First-principles data

## monoclinic CoIrPt2Cu2 in C2/m, monoclinic, 1 + 1 superlattice
PBEsol results
average nearest-neighbor distance around Co (CN = 12): 2.634 angstrom
average nearest-neighbor distance around Ir (CN = 12): 2.638 angstrom

## orthorhombic Mn4FeCoNi2 in Pmmm, orthorhombic, 1 + 1 superlattice
PBEsol results
remark: doubtful
average nearest-neighbor distance around Co (CN = 12): 2.442 angstrom